Calculated properties

crystal	space group	method	result
hexagonal K$_{3}$ScSi$_{2}$O$_{7}$	P6$_{3}$/mmc	r2SCAN	electron effective mass in the ab plane 0.70 m0; electron m* (∥ c) 0.59 m0
monoclinic KUBr$_{5}$	C2/c	r²SCAN+U	electron mass parallel to the a-axis 33 m0